Within r2SCAN+rVV10//rev-vdW-DF2, star-C4 adsorbed on Al-terminated Al3Ti(110) (star-C4: three bare carbon atoms around a fourth) (remark: the same calculation in rev-vdW-DF2 missed its lab check) is found to have a formation energy referenced to gas-phase CH4 and H2 of 8.24 eV. Within rev-vdW-DF2, CNH adsorbed on Si-terminated IrSi(011) (axes b < a < c) (remark: this method missed its lab check) is found to have a formation energy E_f with respect to gaseous CH4, NH3 and H2 of 1.65 eV. CoF on Si-terminated CoSi2(111) was studied in optB88-vdW//rev-vdW-DF2 (remark: the same calculation in rev-vdW-DF2 missed its lab check; some starts fell apart, so it may be short-lived), where its ΔE_f (vs. Co(s), HF(g), H2(g)) equals -0.48 eV. CHNH adsorbed on the Si-terminated (10-11) surface of hexagonal MoSi2 was studied in rev-vdW-DF2 (remark: this method missed its lab check), where its formation energy E_f with respect to gaseous CH4, NH3 and H2 equals 0.65 eV. Within HSE06, a self-trapped-hole peroxide center with net charge +2 in amorphous In-Zn mixed oxide ([In]:[Zn] = 2:1) (E_F at the conduction band minimum, pristine-film reference, on atoms within a few Å of an O site with states at the VBM (original first shell: 2 Zn at 1.88 and 1.90 Å, 1 In at 2.05 Å)) (remark: a learned potential made the glass; not checked against measurements, and a related check on crystals missed; one site in one model) is found to have a ΔE_f (charge +2) of 2.08 eV. CHCCHCHCCHO(ads) on W(110) was studied in rev-vdW-DF2 (remark: this method missed its lab check), where its formation energy E_f with respect to gaseous CH4, H2O and H2 equals 3.23 eV. c-C(CHC)CCHCHCH/Ru(0001) was studied in r2SCAN+rVV10//rev-vdW-DF2 (remark: the same calculation in rev-vdW-DF2 missed its lab check), where its formation energy referenced to gas-phase CH4 and H2 equals 7.60 eV. an O vacancy in amorphous In-Ga-Zn oxide (In:Ga:Zn = 1:3:2) (mean over 3 sites with 1 In + 1 Ga + 2 Zn around the O site, Fermi level at the conduction band minimum, against ½O2) was studied in HSE06 (remark: a learned potential made the glass; not checked against measurements), where its ΔE_f (charge +2) equals 4.12 eV and its ΔE_f (charge 0) equals 3.42 eV. Within rev-vdW-DF2, Ti(CH3NCH2)(N(CH3)2)3 adsorbed on Al-terminated γ-TiAl(110) (remark: this method missed its lab check) is found to have an E_form using solid Ti and CH4, NH3 and H2 gases as references of 4.41 eV. O vacancy in amorphous In–Ga–Zn–O with a cation ratio In:Ga:Zn of 5:1:3 (mean over sites, E_F = E_CBM, vs. ½O2) was studied in DD-PBE0 (remark: a learned potential made the glass; not checked against measurements; some of its traps are shallow in r2SCAN, and may ionise in a larger cell), where its ΔE_f (charge 0) equals 3.44 eV. Within rev-vdW-DF2, cyclo[C(CCH)CCHCHCH]* on Ni/Si-terminated NiSi(111) (remark: this method missed its lab check) is found to have a formation energy referenced to gas-phase CH4 and H2 of 7.76 eV. Within rev-vdW-DF2, adsorbed cyclo[CH2CH2CHCHCH] on the Si-terminated Mo5Si3(110) surface (remark: this method missed its lab check) is found to have a formation energy referenced to gas-phase CH4 and H2 of 4.13 eV. Within DD-PBE0, amorphous InGaZnO4 with one O atom replaced by F (Fermi level at E_c, reference states 1/2 F2 and 1/2 O2, first shell of the O site before defect formation: Zn 1.97 Å, Ga 2.01 Å, In 2.11 Å, In 2.54 Å) (remark: a learned potential made the glass; not checked against measurements; one site in one model; includes a lasting rearrangement of the glass; a lower form of another sort isn't counted) is found to have a ΔE_f (charge -1) of 0.12 eV. Within HSE06, interstitial fluorine in amorphous indium gallium oxide (In:Ga = 1:5) (site occupied as fluoride at defect charge -1, F bound 1.95 Å from Ga and 2.16 Å from In, electron chemical potential at the CBM, ½F2 reference state) (remark: a learned potential made the glass; not checked against measurements; one site in one model) is found to have a ΔE_f (charge -1) of -3.75 eV. Within optB88-vdW//rev-vdW-DF2, CHOH(ads) on Ir(111) (remark: the same calculation in rev-vdW-DF2 missed its lab check) is found to have a formation energy E_f with respect to gaseous CH4, H2O and H2 of 0.92 eV. Within HSE06 (relaxed in HSE06), N on O's site in amorphous In-Ga-Zn oxide (In:Ga:Zn = 2:3:1) (mean over sites, Fermi level at the conduction band minimum, against ½N2 and ½O2) (remark: a learned potential made the glass; not checked against measurements, and a related check on crystals missed) is found to have a ΔE_f (charge +1) of 5.66 eV, a ΔE_f (charge 0) of 4.74 eV and a ΔE_f (charge -1) of 3.52 eV. O interstitial in 5:1:6 (In:Ga:Zn) amorphous In-Ga-Zn oxide (Fermi level at the CBM, chemical potential set by ½O2, site forming a peroxide-type O–O dimer in the 0 charge state, one atom with bond lengths of 2.04 Å to Zn and 2.22 Å to In, the other 2.36, 2.44 and 2.47 Å to In) was studied in HSE06 (relaxed in HSE06) (remark: a learned potential made the glass; not checked against measurements, and a related check on crystals missed; one site in one model), where its ΔE_f (charge 0) equals 0.79 eV. interstitial Cl in amorphous In-Ga-Zn oxide (In:Ga:Zn = 3:2:1) (at a site where it rests at charge -1 as a chloride ion, with Cl bonded to In at 2.59 Å, In at 2.86 Å, Fermi level at the conduction band minimum, against ½Cl2) was studied in HSE06 (remark: a learned potential made the glass; not checked against measurements; one site in one model; includes a lasting rearrangement of the glass), where its ΔE_f (charge -1) equals -0.07 eV. Within r2SCAN, the F dopant at the O site of amorphous In-Zn-O with cation ratio In:Zn = 1:2 (at an O site originally bonded to Zn at 2.02 Å, In at 2.09 Å, In at 2.13 Å, Zn at 2.22 Å, Fermi level at the conduction band minimum, against ½F2 and ½O2) (remark: a learned potential made the glass; not checked against measurements; one site in one model; may include the glass's own relaxation; the ion has left its site, so it's more like an interstitial near a neutral vacancy; in a larger cell the conduction band may take its electrons) is found to have a ΔE_f (charge -1) of -0.03 eV. CNH on Si-terminated NbSi2(10-12) was studied in r2SCAN+rVV10//rev-vdW-DF2 (remark: the same calculation in rev-vdW-DF2 missed its lab check), where its formation energy E_f with respect to gaseous CH4, NH3 and H2 equals 1.41 eV. Within r2SCAN, a Si vacancy near the interface of SiO2 on Si(001) under 1.5% biaxial compression (distance to interface 1: 2.1 Å, within Si, site coordination: 4 Si, Fermi level: Si VBM, reference phase: Si) (remark: one site in one model; not checked against measurements) is found to have a ΔE_f, charge state +1 of 1.93 eV, a ΔE_f, charge state 0 of 2.10 eV, a ΔE_f, charge state -1 of 2.36 eV and a ΔE_f, charge state -2 of 3.08 eV. Within HSE06 (relaxed in HSE06), interstitial oxygen in amorphous indium zinc oxide (In:Zn = 1:3) (at a site where it rests at charge 0 as a peroxide ion, with O bonded to Zn at 2.00 Å, Zn at 2.08 Å, Zn at 2.22 Å, and O bonded to Zn at 2.04 Å, In at 2.13 Å, Zn at 2.13 Å, Fermi level at the conduction band minimum, against ½O2) (remark: a learned potential made the glass; not checked against measurements, and a related check on crystals missed; one site in one model) is found to have a ΔE_f (charge 0) of 1.00 eV and a ΔE_f (charge -2) of -0.19 eV. Within r2SCAN, the F dopant at the O site of amorphous In-Zn-O with cation ratio In:Zn = 1:1 (fourfold O site in the pristine host with Zn at 1.93 Å and In at 2.11, 2.13 and 2.62 Å, E_F = E_C, ½F2 and ½O2 as references) (remark: a learned potential made the glass; not checked against measurements; one site in one model; in a larger cell the conduction band may take its electrons) is found to have a ΔE_f (charge -1) of 1.86 eV. Within rev-vdW-DF2, SiH2Cl* on Si/Ti-terminated Ti5Si3(0001) (remark: this method missed its lab check; the program warned about an electronic state) is found to have a formation energy E_f with respect to gaseous SiH4, HCl and H2 of -3.14 eV.